O-site N in amorphous In-Zn mixed oxide ([In]:[Zn] = 1:2), at an O site originally bonded to Zn at 1.92 Å, Zn at 1.99 Å, Zn at 2.06 Å, In at 2.28 Å; DD-PBE0 (remark: a learned potential made the glass; not checked against measurements, and a related check on crystals missed; a single hole may be bound too weakly; one site in one model); correlation energy U including structural relaxation -0.36 eV